At the r2SCAN+rVV10//rev-vdW-DF2 level, the reaction CH3OH* → CH3O* + H* on Ru(0001) precovered with 1.3 (EtCp) per nm² (1.59 nm² cell) (remark: the same calculation in rev-vdW-DF2 missed its lab check on clean surfaces' barriers; any barrier to entering the layer is left out) shows an energy of the transition state relative to the gas-phase reactant of -0.23 eV.

At the RPBE//rev-vdW-DF2 level, the reaction Mo((CH3)3CN)2(N(CH3)2)2* → Mo(CH3C(CH2)(CH3)N)((CH3)3CN)(N(CH3)2)2* + H* on Mo(110) precovered with 2.3 (CH3)3CN per nm² (1.75 nm² cell) shows an energy of the transition state relative to the gas-phase reactant of 4.75 eV and an energy of the transition state less that on the clean surface, both relative to the gas of 4.24 eV.

According to optB88-vdW//rev-vdW-DF2, the reaction Rh(acac)(cod)* → Rh(acac)* + cod* on Rh(111) precovered with 10.2 Si per nm² (1.57 nm² cell, acac: acetylacetonate, cod: 1,5-cyclooctadiene) (remark: the same calculation in rev-vdW-DF2 missed its lab check on clean surfaces' barriers; the barrier may be far too high, as the path may not begin at the reactant's lowest pose; the surface itself rearranges; only an estimate, as no saddle converged) has an energy of the transition state relative to the gas-phase reactant of -2.19 eV.

According to r2SCAN+rVV10//rev-vdW-DF2, the reaction HCl* → Cl* + H* on Si-terminated tetragonal MoSi2(112) precovered with 9.7 N per nm² (1.24 nm² cell) (remark: the same calculation in rev-vdW-DF2 missed its lab check on clean surfaces' barriers; the layer has a lower arrangement that the search missed; the barrier may be too high, as the path starts above the reactants' lowest state; the surface itself rearranges; may include a further rebuilding of the surface) has an energy of the transition state relative to the gas-phase reactant of 0.21 eV and an energy of the transition state less that on the clean surface, both relative to the gas of 0.26 eV.